Calculated properties

With GGA-PBEsol, we obtain for tungsten incorporated on the zirconium sublattice (W_Zr) (next to 12 Cr and 4 Zr) in trigonal Zr-Cr-Al compound Zr3Cr8Al (P3m1) (1 in 9) a substitution energy of 0.21 eV.
Calculations on neutral carbon on the nitrogen site (C_N) (site 1 of 2) in trigonal Zr8Ge2C3N3 (P-3m1) (48-atom cell, from the pure elements) with PET-MAD-S 1.6 (machine-learned potential) yield an energy of formation of 1.32 eV.
With HSE, we obtain for zinc incorporated on the gold sublattice (Zn_Au) (site 1 of 3) in tetragonal La2Au4Al3Si (lanthanum gold aluminum silicide) (P-4m2) (1 in 16) a DOS within ~0.4 eV of EF of 0.382 states/eV per atom.
Calculations on orthorhombic Ir-Al compound IrAl3 (110) (Pnma) (7.8 Å film) with sX-LDA yield a WF of 4.41 eV.